DFT results

Crystal, Case, Theory, Remark, "Distance from the Co atom to its nearest neighbour, As (charge -1) [Å]", Displacement of the Co atom from the lattice site (charge -1) [Å]
luzonite Ga3AlAs4, "Co at the Al position, atomically ordered alloy", DFT-HSE06, this charge state isn't settled, 2.42, 0.00